Task: estimate the r²SCAN on HSE06 geometries result for the C vacancy paired with a Si antisite on the C site in 4H-SiC (4H polytype, charge +1, spin 1/2, on the quasi-cubic site of C and the quasi-cubic site of C, about C1 symmetry, nucleus: C with 4 Si at 1.86 to 1.90 Å, 3.78 Å from the atom with the most spin) (remark: in a test radical the isotropic part was over 25% off the all-electron value).
Answer: A_iso(¹³C) 24.2 MHz and axial component b of the carbon-13 hyperfine tensor (A∥ = a + 2b) 5.26 MHz